First-principles data

crystal  space group  case  functional  remark  result
PbB2ZrO6  R-3  -  MACE-MPA-0 (machine-learned potential)  -  lowest optical phonon at the zone centre (negative if imaginary) 68.68 cm⁻¹
β-InSe  P63/mmc  -1% biaxial strain in the (0001) plane  r2SCAN+D3(BJ)  -  energy relative to the unstrained cell 1.686 meV/atom; mean in-plane stress, positive in tension -0.889 GPa
beta-chromium(III) phosphate  Cmcm, orthorhombic  spins alternating (010) planes  WC  doubtful: it includes the strain energy of another functional's geometry  energy relative to the ferromagnetic start -6.58 meV per Cr atom
Pb3Ni2S5  Cmmm, orthorhombic  -  r2SCAN+rVV10  -  density 7.073 g/cm³; mean distance to the nearest neighbour 2.432 Å; lattice constant a 4.582 Å; lattice constant b 23.80 Å; lattice constant c 3.872 Å; mean distance from the S site to its first shell of neighbours 2.259 Å